Calculated properties

Q: What does r2SCAN give for Ca<sub>2</sub>Be<sub>2</sub>ZrN<sub>4</sub> in P2<sub>1</sub>/c?
A: The E<sub>form</sub> is -1.4 eV/atom.

Task: estimate the r2SCAN result for BaIrZn<sub>4</sub> in Cmcm.
Answer: E<sub>form</sub> -0.3 eV/atom

Q: What does r2SCAN give for ZrNiCu2Be2 in Cmmm?
A: The E<sub>form</sub> is -0.2 eV/atom.

Q: What does HSEsol give for NaBeP in P4/nmm?
A: The E<sub>form</sub> is -0.5 eV/atom.

Q: What does r²SCAN+rVV10 give for Tl<sub>3</sub>(NO<sub>3</sub>)Br<sub>2</sub> in Amm2?
A: The E<sub>form</sub> is -0.8 eV/atom.

Task: estimate the r²SCAN+rVV10 result for RbCdAuS<sub>2</sub> in Pcca.
Answer: E<sub>form</sub> -0.8 eV/atom

Q: What does PBE give for Ba2YTaO6 in Fm-3m?
A: The E<sub>form</sub> is -3.2 eV/atom.

Q: What does r2SCAN give for LuMn2Ge2 in I4/mmm?
A: The E<sub>form</sub> is -0.5 eV/atom.

Q: What does r2SCAN give for Ta<sub>5</sub>GeC<sub>4</sub> in R-3m (non-spin-polarized)?
A: The E<sub>form</sub> is -0.6 eV/atom.

Task: estimate the r²SCAN+U result for Co1 K1 O6 Si1 V1 in No. 5.
Answer: E<sub>form</sub> -2.4 eV/atom

Q: What does r2SCAN give for FeIr<sub>4</sub>Al<sub>3</sub> in Im-3m?
A: The E<sub>form</sub> is -0.8 eV/atom.

Task: estimate the r2SCAN result for K<sub>2</sub>MgH<sub>4</sub> in I4/mmm.
Answer: E<sub>form</sub> -0.2 eV/atom